Simulation summary

Calculations on the MnCuAl2(001) surface [No. 123] with r2SCAN meta-GGA yield an E_surf of 1.74 J/m2.

With r²SCAN+rVV10, we obtain for the Mg2ZnTe3(13-3) surface [No. 9] an E_surf of 0.45 J/m2.

Calculations on the spinel Y2MgTe4(310) surface with r2SCAN meta-GGA yield an E_surf of 0.50 J/m2.

Calculations on the LiSn3Se4(105) surface [No. 139] with RPBE yield an E_surf of 0.09 J/m2.

Calculations on the rhombohedral Sb2Se3(0001) surface with r²SCAN+rVV10 yield an E_surf of 0.16 J/m2.

With r²SCAN+rVV10, we obtain for the Tl2ErCl5(210) surface [No. 62] an E_surf of 0.30 J/m2.

With r²SCAN+rVV10, we obtain for the Ag2HgSnSe3S(001) surface [No. 1] (remark: may be polar) an E_surf of 0.44 J/m2.

With r2SCAN meta-GGA, we obtain for the (011) surface of Fe2NiB [Pnma] an E_surf of 2.43 J/m2.

With r2SCAN meta-GGA, we obtain for the Ba3SrTa2O9(10-13) surface [No. 194] (remark: may be polar) an E_surf of 1.02 J/m2.

With r²SCAN+rVV10, we obtain for the (110) surface of Ti4Hg2N [Fd-3m] an E_surf of 1.77 J/m2.

With r2SCAN meta-GGA, we obtain for the ScIr32In15B32(11-1) surface [No. 12] an E_surf of 1.41 J/m2.

With r2SCAN meta-GGA, we obtain for the pyrochlore Tl2Ru2O7(210) surface an E_surf of 1.08 J/m2.

With r²SCAN+rVV10, we obtain for the L12 ScPt3(221) surface an E_surf of 2.53 J/m2.

With r2SCAN meta-GGA, we obtain for the YBi12O20(110) surface [No. 197] an E_surf of 0.39 J/m2.

With r2SCAN meta-GGA, we obtain for the Ti4GaC3 MAX phase(10-12) surface an E_surf of 2.36 J/m2.

Calculations on the Tm13In2(201) surface [No. 12] with r2SCAN meta-GGA yield an E_surf of 1.09 J/m2.